First-principles data

Crystal & Method & Remark & Result \\
\hline
a-Al$_{2}$O$_{3}$ with a crystalline Ru$_{3}$W metal gate, with 7 O/nm² at the interface & r²SCAN with HSE06 band edges & a learned potential made the glass; doubtful & φ$_{Bp}$ 2.954 eV \\
4H-SiC channel with an a-Al$_{0.7}$Si$_{0.3}$O$_{1.2}$N$_{0.3}$ dielectric & r²SCAN with hybrid band edges & a learned potential made the glass & VBO (barrier for holes from the semiconductor into the insulator) 2.246 eV \\
Si (111) channel with an epitaxial La$_{2}$O$_{3}$ dielectric & r²SCAN with HSE06 band edges & this method failed its lab check & VBO (barrier for holes from the semiconductor into the insulator) 1.81 eV; IPE barrier Φ$_{e}$ 3.54 eV \\
TaW on amorphous Al2O3 & r²SCAN with HSE06 band edges & a learned potential made the glass; doubtful & φ$_{Bp}$ 4.616 eV \\
a-HfSiO$_{4}$ with a Mg metal gate & r²SCAN with HSE06 band edges & a learned potential made the glass; doubtful & φ$_{Bp}$ 5.159 eV \\
a-ZrO$_{2}$ with a Cu$_{3}$Al metal gate & r²SCAN with HSE06 band edges & a learned potential made the glass; doubtful & φ$_{Bp}$ 3.988 eV \\
NiGe (101) (Pnma)/PbCl$_{2}$ (001) (Pnma) & r²SCAN+rVV10 with HSE06 band edges & this method failed a lab check: a barrier's change between two metals on one substrate & φ$_{Bp}$ 3.36 eV \\
a-ZrO$_{2}$ with a crystalline Tc$_{3}$Ta metal gate, with 7 O/nm² at the interface & r²SCAN with HSE06 band edges & a learned potential made the glass; doubtful & φ$_{Bp}$ 3.318 eV \\
a-HfSiO$_{4}$ with a crystalline NbZrN$_{2}$ metal gate, with 7 O/nm² at the interface & r²SCAN with HSE06 band edges & a learned potential made the glass; doubtful & φ$_{Bp}$ 3.626 eV \\
a-HfO$_{2}$ with a crystalline W$_{3}$Pb metal gate & r²SCAN with HSE06 band edges & a learned potential made the glass; doubtful & φ$_{Bp}$ 4.029 eV \\
a-HfSiO$_{4}$ with a crystalline Al$_{3}$Mo metal gate & r²SCAN with HSE06 band edges & a learned potential made the glass; doubtful & φ$_{Bp}$ 4.759 eV \\
a-Al$_{2}$O$_{3}$ with a crystalline TaVN$_{2}$ metal gate, with 4.5 O/nm² at the interface & r²SCAN with HSE06 band edges & a learned potential made the glass; doubtful & φ$_{Bp}$ 2.967 eV \\
a-ZrO$_{2}$ with a largely disordered AuZn metal gate, with 4.5 O/nm² at the interface & r²SCAN with HSE06 band edges & a learned potential made the glass; doubtful & φ$_{Bp}$ 2.96 eV \\
a-Al$_{2}$O$_{3}$ with a largely disordered Cr$_{3}$Sr metal gate, with 2 O/nm² at the interface & r²SCAN with HSE06 band edges & a learned potential made the glass; doubtful & φ$_{Bp}$ 5.096 eV \\
a-HfO$_{2}$ with a largely disordered Tl$_{3}$Ta metal gate, with 7 O/nm² at the interface & r²SCAN with HSE06 band edges & a learned potential made the glass; doubtful & φ$_{Bp}$ 3.305 eV \\
crystalline Mo3TiN4 on amorphous ZrO2 with 2 O/nm² between them & r²SCAN with HSE06 band edges & a learned potential made the glass; doubtful & φ$_{Bp}$ 3.723 eV \\